Computed values

Compound & Symmetry & Case & Method & Remark & Result & experimental value \\
\hline
Ga2Se3 & P6122 & - & HSE06@PBE & - & calculated Eg^dir 2.037 eV & Ga2Se3 (α, sphalerite, F-43m): smallest direct gap = 2.1 eV \\
Si3Ge2C & Pm & - & PET-OMat-S (machine-learned potential) & - & energy relative to the composition-weighted average of SiGe and SiC in their Pm forms 136.9 meV per atom & - \\
vacancy-ordered double perovskite Cs2SnCl6 & Fm-3m & (111) slab, film thickness 12.4 Å & DFT (LDA) & - & E_vac − E_VBM 6.98 eV & - \\
GaB5As6 & Cm & neutral As monovacancy (VAs) (site 4 of 6), 36-atom supercell, elemental reference states & MACE-MPA-0 (machine-learned potential) & - & ΔEf 3.04 eV & - \\
Cd4HgS5 & R3m & - & DFT (LDA) & doubtful: it includes the strain energy of another functional's geometry & ΔHf -0.57 eV per atom & - \\
RuCoNi2Si8 & R-3m & - & DFT-r2SCAN & - & ΔHf -0.38 eV per atom & - \\
Cs2Te3 & Cmc21 & - & PBE0@PBE & - & calculated E_gap 1.60 eV & - \\
rock-salt TiN & Fm-3m & - & DFT-PBEsol & - & a 4.205 angstrom & a = 4.244 Å \\
LaAg2Mg & Fm-3m & - & DFT-r2SCAN & - & a 7.235 angstrom; volumetric mass density 6.646 g cm⁻³; mean nearest-neighbor separation 3.133 angstrom; average distance between Mg and its 8 nearest neighbours 3.133 angstrom & - \\
SiSn & Pmm2 & (100) surface, 14.9 Å film, hydrogen-capped & DFT (LDA) & - & calculated Eg^dir 0.619 eV & - \\
PtSSe & P3m1 & - & r2SCAN+rVV10 & - & average DOS within approximately ±0.4 eV of the Fermi level 0.094 states/eV per atom & - \\
BSb & F-43m & - & DFT (LDA) & - & bulk modulus B 109 GPa & - \\
YSc2N3 & P-3m1 & - & PET-OMat-S (machine-learned potential) & without LO-TO splitting & highest phonon wavenumber at q = 0 (without LO–TO splitting) 606 cm-1 & - \\
AgAl5 & C2/m & (100) slab, film thickness 14.1 Å & DFT-r2SCAN & doubtful & average DOS within approximately ±0.2 eV of the Fermi level 0.378 states/eV per atom & - \\
MgI2 & - & neutral antisite Mg on the I sublattice (MgI) in a sheet, 36-atom host supercell & DFT-HSE06 & - & calculated widest DOS gap near the Fermi level EF 1.709 eV; calculated energy separation between the highest filled and lowest empty states 1.349 eV; total spin moment per cell 1 Bohr magnetons; largest atomic spin magnetic moment 0.089 Bohr magnetons & - \\
ordered Ge0.5Si0.5O2 & P-421m & (100) slab, film thickness 8.6 Å & DFT-PBEsol & - & mean nearest-neighbor separation 1.769 angstrom; slab thickness d between the centres of the outermost atoms 8.381 angstrom; shortest nearest-neighbor distance 1.704 angstrom & - \\
CuSbS2 & Pnma & (100) slab, film thickness 6.0 Å & PBE+D3(BJ) & - & E_vac − E_VBM 4.93 eV & CuSbS2 (Pnma): ionisation energy = 4.98 eV (thermally treated, after in vacuo surface cleaning, residual Na and oxide, XPS) \\
Ga5N2P2As & R3m & neutral interstitial H (H_i), 40-atom host supercell & DFT-r2SCAN & - & average DOS within approximately ±0.4 eV of the Fermi level 0.071 states/eV per atom & - \\
LaLuO3 & P21/m & - & RPBE & - & me* 1.50 m_0 & - \\
Rb2SnBr4Cl2 & I4/mmm & - & SevenNet-l3i5 (machine-learned potential) & - & maximum zone-centre phonon frequency ω_max of the modelled cell 268.9 cm-1; energy relative to the composition-weighted average of Rb2SnBr6 and Rb2SnCl6 in their Fm-3m forms 4.228 meV per atom & - \\
HfWO4 & Pmn21 & (100) surface, 9.1 Å film & DFT-PBE & - & surface energy per unit area 0.94 J m-2 & - \\
HfZrO4 & P-4m2 & neutral Zr vacancy, 24-atom cell, from the pure elements & DFT-PBE & doubtful: it includes the strain energy of another functional's geometry & ΔEf 15.82 eV & - \\
ordered NiGe0.25Si0.75 & R3 & - & DFT-PBEsol & - & a 6.361 angstrom; unit cell dimension c 7.896 angstrom & - \\
Si2CGe & P-4m2 & B on the C site (BC), 12.5% B-doped & GFN1-xTB (tight binding) & - & average DOS within approximately ±0.4 eV of the Fermi level 0.201 states/eV per atom & - \\